Simulation summary

Sn replacing Si at the (113) twin boundary in C54-phase TiSi2, 1 solute atom per 0.72 nm², axes chosen with a < b < c; r²SCAN (remark: not checked against measurements); segregation energy from a substitutional site in bulk TiSi2 (negative if bound) (most stable site): -1.06 eV
reaction Rh(cod)(Cp)* → Rh(cyclo[CCHCHCHCH])(cod)* + H* on Rh(211) precovered with 7.9 O per nm², 1.78 nm² cell, cod: 1,5-cyclooctadiene; rev-vdW-DF2 (remark: the surface itself rearranges; the layer rearranges into a higher form than its reference, and a lower one may exist); C-H distance in the transition state (breaking bond): 1.61 Å; magnitude of the transition state's imaginary frequency (rigid slab): 755 cm-1; net Bader charge on the adsorbate in the transition state: 0.24 e; zero-point correction to the forward barrier: -0.19 eV
hydroxylated monoclinic ZrO2(001), with 7.5 bridging OH per nm², band of the O-H stretch of hydrogen-bonded OH bonded to two Zr (4 modes per cell), 1.1 nm² cell; HSE06-D3(BJ) (remark: not checked against measurements); infrared intensity (per cell, field normal to the surface): 27 km/mol
N substituting for O near the SiO2/Al0.25Ga0.75N interfaces on both polar faces, Al0.25Ga0.75N(000-1)/a-SiO2, N face, interface 2, 1.2 Å into a-SiO2, site coordinated by 2 Si; TASK (remark: one site in one model; a metastable level in HSE06; the same calculation in HSE06 missed its lab check); transition level above valence band of Al0.25Ga0.75N (0/-1): 1.32 eV
beta-Si3N4 (P63/m), oxygen at the nitrogen position next to hafnium at the silicon position (ON–HfSi), charge -3, on the N site with 3 Si at 1.73 to 1.74 Å, atom: Si with 1 O at 1.65 Å and 3 N at 1.75 Å, 1.6 Å from the defect; PBEsol ΔSCF on r2SCAN geometries (remark: such values missed their lab check; the frozen core may make Si's shifts 10 to 20% too large); core-level Si 2p binding-energy shift (relative to the perfect crystal): -1.68 eV
ZrHfO4 (Pc), yttrium at the zirconium position next to tungsten at the hafnium position (YZr–WHf), polar orthorhombic phase, Hf and Zr in alternate (001) planes, charge -1, spin 1, about C1 symmetry, nucleus: Hf with 7 O at 2.03 to 2.26 Å, 3.48 Å from the atom with the most spin; PBEsol on HSE06 geometries (remark: hardly checked against measurements for such a metal; the isotropic part lacks core polarization); isotropic ¹⁷⁷Hf hyperfine coupling a: 6.71 MHz; axial ¹⁷⁷Hf hyperfine coupling b (A∥ = a + 2b): 0.29 MHz
CH3CH2I(ads) → CH3CHI(ads) + H(ads) on Ir(111) at a F precoverage of 11.6 nm⁻², in-plane cell area 1.03 nm²; rev-vdW-DF2 (remark: not checked against measurements); reaction energy (each species adsorbed separately): -0.11 eV
indium zinc oxide (amorphous, 5 In per 1 Zn), In atom (bonded to 5 O; 3.71 Å from the defect) at an O vacancy (charge +2; the missing O was bonded to 3 In and 1 Zn; nearest metals Zn at 2.1 Å, In at 2.4 Å, In at 2.5 Å, In at 2.6 Å and In at 3.1 Å); HSE06 on r2SCAN geometries (remark: such values missed their lab check, which had only other elements; a learned potential made the glass); quadrupole coupling C_Q of ¹¹⁵In: 217 MHz